DFT-r2SCAN gives In3Al4As6Sb (#44) a formation energy of -0.46 eV per atom.
DFT-r2SCAN predicts that Ru3Mo3Ni2 (#99) has a formation energy of 0.08 eV per atom.
DFT-PBEsol predicts that HfZrC2 (P4/mmm) has a formation energy of -0.98 eV per atom.
DFT-HSE06 predicts that YPt2NiGa4 (#166) has a formation energy of -0.77 eV per atom.